Simulation summary

| crystal | symmetry | system | functional | remark | result |
|---|---|---|---|---|---|
| ZnY2S4 | Pnma | vanadium atom occupying a Zn lattice site | HSE | - | ε(+2/+1) − E_v 0.37 eV; E_c − ε(+2/+1) 3.01 eV; ε(+1/0) − E_v 1.88 eV; E_c − ε(+1/0) 1.50 eV; ε(0/-1) − E_v 3.26 eV; E_c − ε(0/-1) 0.13 eV |
| rhombohedral BiAgSe2 | - | Bi interstitial | HSE | further charges may be stable | ε(+3/+2) − E_v 0.72 eV; E_c − ε(+3/+2) 0.00 eV; ε(+2/+1) − E_v 0.72 eV; E_c − ε(+2/+1) 0.00 eV; ε(+1/0) − E_v 0.72 eV; E_c − ε(+1/0) 0.00 eV |
| 2H-WSe2 | - | W-site vacancy next to a P atom occupying a Se lattice site | HSE | P_Se–v_W(-3) may not be converged; P_Se–v_W can rearrange into a lower defect | ε(-2/-3) − E_v 1.39 eV; E_c − ε(-2/-3) 0.06 eV |
| Mg6SnO8 | Fm-3m | N on O's site, site 24e at 0.24 0 0 | HSE | The perfect crystal gains by a distortion that a defect or a carrier set off in another calculation, so it is probably unstable at 0 K, and these numbers are for the undistorted form | ε(+1/0) − E_v 1.11 eV; E_c − ε(+1/0) 4.46 eV; ε(0/-1) − E_v 2.33 eV; E_c − ε(0/-1) 3.24 eV |
| monoclinic HfO2 | P2_1/c | O-site vacancy next to a Sc atom occupying a Hf lattice site | HSE | at or just beyond a band edge in HSE06 | ε(-2/-3) − E_v 5.82 eV; E_c − ε(-2/-3) -0.13 eV |
| Sc2S3 | P-1 | Al atom occupying a Sc lattice site, site 2i at 0.33 0.84 0.48 | r2SCAN with HSE06 band edges | - | ε(+1/0) − E_v 0.01 eV; E_c − ε(+1/0) 2.23 eV |
| InAlSb2 | R3m | interstitial Sb | r2SCAN+rVV10 with HSE06 band edges | - | ε(+1/0) − E_v 0.33 eV; E_c − ε(+1/0) 0.83 eV; ε(0/-1) − E_v 0.56 eV; E_c − ε(0/-1) 0.60 eV |
| Ta2MgBa3O9 | P-3m1 | O-site vacancy, site 6i at 0.17 0.83 0.68 | r2SCAN with HSE06 band edges | further charges may be stable | ε(+2/+1) − E_v 3.41 eV; E_c − ε(+2/+1) 1.45 eV; ε(+1/0) − E_v 4.21 eV; E_c − ε(+1/0) 0.65 eV |